When monoclinic Ir24Zn24B (Pm) is calculated with DFT-r2SCAN, the net moment is 0.00 μB per atom.
We ran DFT-r2SCAN on the (010) surface of La2Ni2Se (Cmmm) and found that its adsorption energy of whole N2 in r2SCAN is -0.91 eV.